Q: What does PBEsol give for randomly placed Ar atoms on Ru sites in Ru [P63/mmc] (3.1 per 100 lattice sites)?
A: The shortest Ar–Ar distance is 2.52 Å, the minimum Ar–Ru nearest-neighbor distance is 2.43 Å and the shortest Ru–Ru distance is 2.47 Å.